Computed values

* Y8CAs3Se3 (R-3m, rhombohedral): r2SCAN+rVV10 Vzz(C) -0.14 ×10²¹ V/m², EFG asymmetry (C) 0.00, Vzz(As) -1.68 ×10²¹ V/m², EFG asymmetry (As) 0.54, As NQCC (absolute value) 12.6 MHz, highest pure quadrupole resonance frequency of arsenic 6.61 MHz